Q: What does r2SCAN with HSE06 band edges give for a substitutional platinum impurity at the indium site in Al3InP4 (P-43m, no. 215) (an ordered alloy) (remark: spin-orbit coupling matters here, and is left out; less sure for a partly filled d or f shell; a charge may not be stable; the host's gap may be too narrow)?
A: The transition level above valence band (+2/+1) is 0.20 eV and the transition level below conduction band (+2/+1) is 2.20 eV.